Within r²SCAN+rVV10, Na3TbBi2Se6 (sodium terbium bismuth selenide) [C2/m, monoclinic] (remark: 4f levels left out) is found to have a calculated electronic band gap E_g with SOC included of 1.52 eV and a calculated minimum direct band gap with spin-orbit coupling of 1.77 eV. CaPtAl4 intermetallic [Pmma, orthorhombic] was studied in r2SCAN, where its electric field gradient V_zz at Pt equals -11.2 ×10²¹ V/m² and its η of the EFG at Pt equals 0.25.